Computed values

Formula & Space group & System & Functional & Result \\
\hline
Ni$_{4}$Ag$_{3}$In$_{3}$ & P$\bar{3}$m1 & neutral carbon in an interstitial position, supercell of 30 atoms & DFT (PBEsol) & electronic DOS in a window of about ±0.4 eV centered on the Fermi energy 0.541 states/eV per atom \\
Fe$_{2}$AlB$_{2}$ & P4/mbm & lead-on-aluminum substitution, substituted fraction x = 1/6 & mBEEF & electronic DOS in a window of about ±0.4 eV centered on the Fermi energy 0.231 states/eV per atom; spin polarization near E$_{F}$ -10.30 %; net spin magnetisation per cell 18.26 Bohr magnetons; maximum local spin moment 1.628 Bohr magnetons \\
VNi$_{14}$Ge & P4/mmm & - & DFT (PBEsol) & electronic DOS in a window of about ±0.4 eV centered on the Fermi energy 1.419 states/eV per atom; spin polarization near E$_{F}$ -29.62 %; maximum local spin moment 0.549 Bohr magnetons \\
hexagonal Sb$_{2}$Te & P$\bar{3}$m1 & phosphorus-on-tellurium substitution (6-fold site), substituted fraction x = 1/12 & DFT (LDA) & electronic DOS in a window of about ±0.4 eV centered on the Fermi energy 0.196 states/eV per atom \\
hexagonal TiB$_{2}$ & - & bromine-on-boron substitution, substituted fraction x = 1/16 & rSCAN & electronic DOS in a window of about ±0.4 eV centered on the Fermi energy 0.357 states/eV per atom \\
NiCu$_{5}$Al$_{4}$ & Cm & neutral missing aluminum atom (next to 2 Al, 8 Cu and 1 Ni), supercell of 30 atoms & TM & electronic DOS in a window of about ±0.4 eV centered on the Fermi energy 0.349 states/eV per atom \\
Nb$_{3}$Si$_{5}$C$_{8}$ & P3m1 & tantalum-on-niobium substitution (site 3 of 3), 16.7% Ta-doped & MGGAC & electronic DOS in a window of about ±0.4 eV centered on the Fermi energy 0.314 states/eV per atom \\
GeSi$_{8}$C & R3m & gallium-on-silicon substitution (site 1 of 8), substituted fraction x = 1/32 & DFT (PBEsol) & electronic DOS in a window of about ±0.4 eV centered on the Fermi energy 0.114 states/eV per atom \\
4H-NbSe$_{2}$ & - & - & DFT (LDA) & electronic DOS in a window of about ±0.4 eV centered on the Fermi energy 0.745 states/eV per atom \\
LaAuGe & P$\bar{6}$m2 & - & DFT (PBEsol) & electronic DOS in a window of about ±0.4 eV centered on the Fermi energy 0.671 states/eV per atom \\
1T-PtSe$_{2}$ & P$\bar{3}$m1 & beryllium-on-platinum substitution, substituted fraction x = 1/9 & r2SCAN+D3(BJ) & electronic DOS in a window of about ±0.4 eV centered on the Fermi energy 0.234 states/eV per atom \\
Y$_{5}$SnTe$_{4}$ & I4/m & - & DFT (r2SCAN) & electronic DOS in a window of about ±0.4 eV centered on the Fermi energy 0.464 states/eV per atom \\
RuCo$_{2}$CuAl$_{4}$ & C2/m & nickel-on-cobalt substitution, substituted fraction x = 1/8 & hybrid DFT (HSE06) & electronic DOS in a window of about ±0.4 eV centered on the Fermi energy 0.172 states/eV per atom \\
Sn3Ge2 & Cm & Sb substituting for Sn (site 6 of 6), 1 in 18 & hybrid DFT (HSE06) & electronic DOS in a window of about ±0.4 eV centered on the Fermi energy 0.377 states/eV per atom \\
Ba$_{2}$Ag$_{6}$As$_{5}$ & I4/mmm & neutral missing arsenic atom (site 1 of 3), supercell of 26 atoms & hybrid DFT (HSE06) & electronic DOS in a window of about ±0.4 eV centered on the Fermi energy 0.214 states/eV per atom \\
TaNb2Ge2 & P4/mbm & In substituting for Ge, 1 in 12 & vdW-DF3-opt2 & electronic DOS in a window of about ±0.4 eV centered on the Fermi energy 0.543 states/eV per atom \\
Pt2CuAl & P4/mmm & Sb substituting for Cu, 1 in 8 & optB88-vdW & electronic DOS in a window of about ±0.4 eV centered on the Fermi energy 0.281 states/eV per atom \\
fcc Ir & - & substitutional zirconium impurity, substituted fraction x = 1/27 & optB88-vdW & electronic DOS in a window of about ±0.4 eV centered on the Fermi energy 0.914 states/eV per atom \\
La$_{2}$InSi$_{2}$ & P4/mbm & gallium-on-silicon substitution, substituted fraction x = 1/12 & r2SCAN+SOC & electronic DOS in a window of about ±0.4 eV centered on the Fermi energy 0.434 states/eV per atom \\
CaCu$_{4}$As$_{2}$ & R$\bar{3}$m & - & DFT (PBEsol) & electronic DOS in a window of about ±0.4 eV centered on the Fermi energy 0.228 states/eV per atom \\
Ba$_{8}$Pd$_{3}$Cu & R$\bar{3}$m & - & vdW-DF3-opt2 & electronic DOS in a window of about ±0.4 eV centered on the Fermi energy 0.782 states/eV per atom \\
BaRhZn$_{2}$ & R3m & cobalt-on-rhodium substitution, substituted fraction x = 1/8 & r2SCAN+rVV10 & electronic DOS in a window of about ±0.4 eV centered on the Fermi energy 0.517 states/eV per atom \\
Sc$_{4}$O & Pm$\bar{3}$m & hafnium-on-scandium substitution (12-fold site), substituted fraction x = 1/32 & hybrid DFT (HSE06) & electronic DOS in a window of about ±0.4 eV centered on the Fermi energy 1.112 states/eV per atom \\
Ca$_{2}$Ni$_{4}$InSi$_{3}$ & P$\bar{4}$m2 & neutral missing silicon atom (4-fold site), supercell of 30 atoms & HSEsol & electronic DOS in a window of about ±0.4 eV centered on the Fermi energy 0.419 states/eV per atom \\